| formula | symmetry | system | experimental value | theory | result |
|---|---|---|---|---|---|
| PbBiAsTe | R3m | - | - | r2SCAN+rVV10 | density 8.34 g/cm³; energy above competing phases 48 meV/atom; cohesive energy 3.02 eV/atom |
| Be7BP3 | R3m | - | - | r2SCAN+rVV10 | density 2.27 g/cm³; energy above competing phases 70 meV/atom; cohesive energy 4.19 eV/atom |
| CuBaSb | P6_3/mmc | - | - | DFT (PBE) | density 6.04 g/cm³; energy above competing phases -43 meV/atom; cohesive energy 3.42 eV/atom; states at Fermi level 0.09 per eV per atom |
| BiCaF7 | P2_1/m | - | - | r2SCAN meta-GGA | density 4.79 g/cm³; cohesive energy 3.92 eV/atom |
| Al2PtRh | Fm-3m | - | - | r2SCAN meta-GGA | density 10.58 g/cm³; energy above competing phases 88 meV/atom; cohesive energy 5.63 eV/atom; states at Fermi level 0.60 per eV per atom |
| KSb2Se4 | P-1 | - | - | r2SCAN+rVV10 | density 4.87 g/cm³; energy above competing phases -3 meV/atom; cohesive energy 3.05 eV/atom |
| Mn3Sr2O8 | C2/m | - | - | r2SCAN+U | density 4.77 g/cm³ |
| LiLaVO4 | P4/nmm | - | - | r2SCAN+U | density 5.31 g/cm³ |
| SnCdLi2 | P6_3/mmc | - | - | r2SCAN meta-GGA | density 4.66 g/cm³; energy above competing phases 24 meV/atom; cohesive energy 2.21 eV/atom; states at Fermi level 0.07 per eV per atom |
| SbBrF2 | P21 | - | - | r2SCAN+D4 | density 4.71 g/cm³ |
| WCuRa2O6 | I4/mmm | - | - | r2SCAN meta-GGA | density 9.29 g/cm³; energy above competing phases 26 meV/atom; cohesive energy 5.60 eV/atom |
| RbI3 | Pa-3 | - | - | r2SCAN+rVV10 | density 4.27 g/cm³; energy above competing phases 25 meV/atom; cohesive energy 2.18 eV/atom |
| Hg2Ba2Te3F2 | I-4m2 | - | - | r2SCAN meta-GGA | density 6.74 g/cm³; energy above competing phases -7 meV/atom; cohesive energy 3.47 eV/atom |
| Ba2RbCsBr6 | Immm | - | - | r2SCAN meta-GGA | density 3.54 g/cm³; energy above competing phases 66 meV/atom; cohesive energy 3.63 eV/atom |
| Ni3TeO6 | R3 | - | - | r2SCAN+rVV10 | density 6.48 g/cm³; energy above competing phases -33 meV/atom; cohesive energy 4.66 eV/atom |
| Co2(PO4)Cl | I41/amd | - | Co2(PO4)Cl (C2/c): density 3.92 g/cm³ (single crystal) | r2SCAN+U+rVV10 | density 4.02 g/cm³ |
| Ce3InN | Pm-3m | - | - | r2SCAN meta-GGA | density 7.33 g/cm³; energy above competing phases -79 meV/atom; cohesive energy 4.83 eV/atom; states at Fermi level 0.85 per eV per atom |
| Al2LaSi2 | P-3m1 | - | - | r2SCAN meta-GGA | density 3.80 g/cm³; energy above competing phases -6 meV/atom; cohesive energy 4.55 eV/atom; states at Fermi level 0.36 per eV per atom |
| MgAu2O4 | P21/c | no spin | - | r2SCAN meta-GGA | density 9.35 g/cm³; cohesive energy 3.82 eV/atom |
| AlFeLiH6 | R3 | - | - | r2SCAN meta-GGA | density 2.85 g/cm³; cohesive energy 2.84 eV/atom |
| CrFe2CoO6 | R3 | - | - | r2SCAN+U | density 5.46 g/cm³ |
| rock-salt BaTe | Fm-3m | - | density 5.13 g/cm³ (298 K), cohesive energy 707 kJ/mol (heats of formation) | r2SCAN+rVV10 | density 5.10 g/cm³; energy above competing phases -314 meV/atom; cohesive energy 4.48 eV/atom |
| Y2CaSe4 | Cmmm | - | Y2CaSe4 (Yb3Se4 type): density 4.47 g/cm³ (X-ray) | r2SCAN+rVV10 | density 4.67 g/cm³; cohesive energy 5.22 eV/atom |
| IrTeI | Pnma | - | - | r2SCAN+rVV10 | density 8.57 g/cm³; cohesive energy 4.06 eV/atom |
| FeSbOF5 | Imma | - | - | r2SCAN+U | density 3.14 g/cm³; energy above competing phases 52 meV/atom |
| CrMnO4 | Cmcm | - | - | r2SCAN+U | density 3.74 g/cm³; energy above competing phases 68 meV/atom |
| Ca2K4As2Te | I4/mmm | - | - | r2SCAN+rVV10 | density 2.61 g/cm³; energy above competing phases 28 meV/atom; cohesive energy 2.92 eV/atom |
| SO3 | P31 | - | SO3 (phase not stated): cohesive energy 1480.8 kJ/mol (enthalpy of atomisation at 298.15 K); SO3 (γ, Pna21): density 2.29 g/cm³ | r2SCAN+rVV10 | density 2.59 g/cm³; energy above competing phases 24 meV/atom; cohesive energy 4.05 eV/atom |
| ThCoI6 | P-31c | - | - | r2SCAN+U+rVV10 | density 5.42 g/cm³; energy above competing phases 35 meV/atom |
| CuTl2LiS2 | P-4m2 | - | - | r2SCAN meta-GGA | density 6.96 g/cm³; energy above competing phases 14 meV/atom; cohesive energy 3.24 eV/atom |
| AgBiCr4O14 | I4 | - | - | DFT (PBE) | density 4.03 g/cm³; cohesive energy 4.83 eV/atom |
| W2P | P4/nmm | treated as non-magnetic | - | DFT (PBE) | density 14.84 g/cm³; cohesive energy 6.90 eV/atom; states at Fermi level 0.45 per eV per atom |